Calculations on BaIn2Sb4 [Pnma, orthorhombic] with r2SCAN+rVV10 with independent particles and HSE06's gap, where absorption reaches 1 per μm (remark: by direct transitions alone, 0.32 eV above the indirect gap) yield a photon energy at which absorption reaches 1 per μm of 0.88 eV.
With DFT (PBEsol), we obtain for Pb3CrO6 [Cmc2_1, orthorhombic] a net moment of 0.0 μB per atom.
With BSE on r2SCAN, we obtain for ZnS [R3m, rhombohedral] a linear dichroism of the S K edge of 0.04 Mb and a depth of the S K edge's first peak under the conduction band by the Bethe-Salpeter equation of -0.9 eV.
Calculations on TaNb3V4O20 [Pm] with DD-RSH-CAM with spin-orbit coupling yield a calculated excess of the least direct gap over the band gap by DD-RSH-CAM of 0.03 eV.
Calculations on Mg7SiN6 [Ibam, orthorhombic] with hybrid DFT (HSE06) yield a calculated least direct gap of 3.00 eV, a density of 2.97 g/cm³ and an energy above competing phases of 80 meV/atom.
Calculations on Mg2SnGeN4 [Pmn2_1, orthorhombic] with Boltzmann equation in the hybrid HSE06 yield a share of the lattice thermal conductivity that is tunnelling between modes at 300 K by the Boltzmann equation in HSE06 of 0.33 %, a ratio of the best direction's lattice thermal conductivity to the worst's at 300 K by the Boltzmann equation in HSE06 of 1.40, a lattice thermal conductivity in its worst direction at 300 K by the Boltzmann equation in HSE06 of 43.55 W/(m K), a mean width of the phonons, as a share of their frequency, at 300 K by the Boltzmann equation in HSE06 of 0.39 %, a mean lattice thermal conductivity at 300 K by the Boltzmann equation in HSE06 of 53.48 W/(m K) and a mean lattice thermal conductivity in HSE06 at 300 K in grains of 20 nm of 7.37 W/(m K).
With DFT (r2SCAN), we obtain for CoNi2 [Immm, orthorhombic] a net moment of 1.1 μB per atom.
Calculations on the (10-10) surface of Ti2ZnN [P63/mmc] with DFT (r2SCAN) yield a surface energy of 1.8 J/m².